Simulation summary

1. Li5Ni3N3 (P-62m): r2SCAN density 3.36 g/cm³, energy above competing phases -36 meV/atom, cohesive energy 3.70 eV/atom, states at Fermi level 0.30 per eV per atom